Simulation summary

crystal, space group, case, functional, result, expt.
trigonal InPa2S6, P-3, -, r2SCAN+rVV10, calculated density 6.94 g/cm^3; E_hull (compound itself excluded from the hull) 9 meV atom⁻¹; cohesive energy of the solid 5.37 eV per atom; DOS at the Fermi level 0.57 per eV per atom, -
orthorhombic Y4O5, Pbca, -, r2SCAN+rVV10, calculated density 4.81 g/cm^3; E_hull (compound itself excluded from the hull) 58 meV atom⁻¹; cohesive energy of the solid 7.09 eV per atom, -
Mg2TaO4, C2221, -, r²SCAN, calculated density 6.17 g/cm^3; E_hull (compound itself excluded from the hull) 100 meV atom⁻¹; cohesive energy of the solid 6.14 eV per atom, -
AuBr, Cmcm, no spin, r2SCAN+rVV10, calculated density 8.35 g/cm^3; cohesive energy of the solid 2.68 eV per atom, "AuBr (phase not stated): density = 7.9 g/cm³, cohesive energy = 122.3 kcal/mol (298 K)"
CrNbRuSe6, P-1, -, r2SCAN+rVV10, calculated density 6.27 g/cm^3; E_hull (compound itself excluded from the hull) 50 meV atom⁻¹; cohesive energy of the solid 4.43 eV per atom; DOS at the Fermi level 0.26 per eV per atom, -
tetragonal NiCr3O6, I4_1/amd, -, r2SCAN+U, calculated density 4.78 g/cm^3; E_hull (compound itself excluded from the hull) 79 meV atom⁻¹; DOS at the Fermi level 0.08 per eV per atom, -
monoclinic Y3N, C2/m, -, r²SCAN, calculated density 4.71 g/cm^3; E_hull (compound itself excluded from the hull) 105 meV atom⁻¹; cohesive energy of the solid 5.16 eV per atom; DOS at the Fermi level 0.19 per eV per atom, -
triclinic NbRuWTe6, P-1, -, r2SCAN+rVV10, calculated density 8.06 g/cm^3; E_hull (compound itself excluded from the hull) 23 meV atom⁻¹; cohesive energy of the solid 4.43 eV per atom; DOS at the Fermi level 0.20 per eV per atom, -
CdMnGeO4, Imma, -, r2SCAN+U+rVV10, calculated density 5.99 g/cm^3; E_hull (compound itself excluded from the hull) 23 meV atom⁻¹, -
tetragonal TiVN2, P4/mmm, -, r²SCAN, calculated density 5.67 g/cm^3; E_hull (compound itself excluded from the hull) 25 meV atom⁻¹; cohesive energy of the solid 6.36 eV per atom; DOS at the Fermi level 0.34 per eV per atom, -
hexagonal Hf6WSb2, P-62m, -, r²SCAN, calculated density 12.89 g/cm^3; E_hull (compound itself excluded from the hull) 83 meV atom⁻¹; cohesive energy of the solid 6.02 eV per atom; DOS at the Fermi level 0.61 per eV per atom, -
triclinic CuRhO3, P-1, -, r2SCAN+U+rVV10, calculated density 6.85 g/cm^3; E_hull (compound itself excluded from the hull) 120 meV atom⁻¹, -
monoclinic BaNi2TiO6, C2/m, -, r2SCAN+U, calculated density 5.72 g/cm^3; E_hull (compound itself excluded from the hull) 41 meV atom⁻¹; DOS at the Fermi level 0.13 per eV per atom, -
hexagonal ferric oxide, P6_3/mmc, -, r2SCAN+U, calculated density 4.95 g/cm^3, "Fe2O3 (hematite, R-3c): density = 5.27 g/cm³ (298 K)"
AuRhGe2S6, Pbcn, -, r2SCAN+rVV10, calculated density 5.32 g/cm^3; E_hull (compound itself excluded from the hull) 150 meV atom⁻¹; cohesive energy of the solid 3.91 eV per atom; DOS at the Fermi level 0.03 per eV per atom, -
monoclinic Bi4O2(SO4)S3, C2, -, r2SCAN+rVV10, calculated density 7.30 g/cm^3; E_hull (compound itself excluded from the hull) 35 meV atom⁻¹; cohesive energy of the solid 3.95 eV per atom, -
orthorhombic Ti11B18C2, Immm, -, r²SCAN, calculated density 4.64 g/cm^3; E_hull (compound itself excluded from the hull) 65 meV atom⁻¹; cohesive energy of the solid 6.78 eV per atom; DOS at the Fermi level 0.16 per eV per atom, -
tetragonal LiMoO2, I4_1/amd, -, r2SCAN+U, calculated density 5.65 g/cm^3; E_hull (compound itself excluded from the hull) -36 meV atom⁻¹, -
trigonal Al3B2, P3, -, r²SCAN, calculated density 2.79 g/cm^3; E_hull (compound itself excluded from the hull) 46 meV atom⁻¹; cohesive energy of the solid 4.62 eV per atom; DOS at the Fermi level 0.26 per eV per atom, -
orthorhombic GeSe3S, Pbcm, -, r2SCAN+rVV10, calculated density 4.00 g/cm^3; E_hull (compound itself excluded from the hull) 52 meV atom⁻¹; cohesive energy of the solid 3.21 eV per atom, -
VAs2O4, P42/mbc, -, r²SCAN, calculated density 4.41 g/cm^3; E_hull (compound itself excluded from the hull) 135 meV atom⁻¹; cohesive energy of the solid 4.71 eV per atom, -
rhombohedral Fe6NiIr3, R3m, -, r²SCAN, calculated density 12.50 g/cm^3; E_hull (compound itself excluded from the hull) 44 meV atom⁻¹; cohesive energy of the solid 5.53 eV per atom; DOS at the Fermi level 0.83 per eV per atom, -
rhombohedral ZnWN2, R3m, -, r²SCAN, calculated density 11.65 g/cm^3; E_hull (compound itself excluded from the hull) 35 meV atom⁻¹; cohesive energy of the solid 5.17 eV per atom, -
monoclinic CuPt2ScO6, Pm, -, r²SCAN, calculated density 8.79 g/cm^3; cohesive energy of the solid 5.07 eV per atom; DOS at the Fermi level 0.152 per eV per atom, -